Computed values

## amorphous InGaZnO4, O atom (bonded to 3 In and 1 Zn; 3.39 Å from the defect) at interstitial H (charge -1; as a hydroxyl; nearest metals In at 2.5 Å, In at 2.5 Å, In at 2.6 Å, Zn at 2.9 Å and Ga at 3.1 Å)
r2SCAN meta-GGA results
remark: such values missed their lab check; a learned potential made the glass; metals trap two of the electrons, and in HSE06 such forms are almost never as stable as charge +1; includes a lasting rearrangement of the glass
quadrupole coupling C_Q of ¹⁷O: 4.51 MHz
field-gradient asymmetry η: 0.35